Calculated properties

## diamond cubic Si (space group Fd-3m), Al on Si's site next to interstitial Cr, charge 0, spin 5/2, about C3v symmetry, nucleus: Si with 4 Si at 2.35 to 2.36 Å, 4.56 Å from the atom with the most spin, mean of 3 alike
DD-PBE0 on HSE06 geometries results
atomic spin population (Voronoi partitioning): 0.010 electrons